Calculated properties

Within RPBE, Co diffusion along the coincidence interface of Ru(0001) with N-terminated TiN(111) (domain-matched at 16:13 surface unit cells, 13.9° twist, TiN carrying strains of 0.3% and 0.3%) (remark: the same calculation in r2SCAN missed its lab check; an idealized interface) is found to have a segregation energy relative to the most stable site in bulk Ru (negative = favourable) of -0.32 eV.
Within DFT (r2SCAN), Ir transport along the (10-11)/[1-210] symmetric tilt grain boundary in hexagonal close-packed Ru (remark: this method missed its lab check) is found to have a segregation energy relative to the most stable site in bulk Ru (negative = favourable) of 0.00 eV.
Co diffusion along the coincidence interface of Ru(0001) with Si-terminated 3C-SiC(111) (matched at 4:3 surface cells, rotated by 30°, SiC strained by 1.4% and 1.4%) was studied in DFT (r2SCAN) (remark: this method missed its lab check; an idealized interface), where its segregation energy relative to the most stable site in bulk Ru (negative = favourable) equals -0.36 eV.